monoclinic CdSbP (space group C2) / HSE / cell volume per atom 26.9 Å³ per atom
tetragonal AlP (space group P4₂/mnm) / GFN1-xTB (tight binding) / cell volume per atom 22.5 Å³ per atom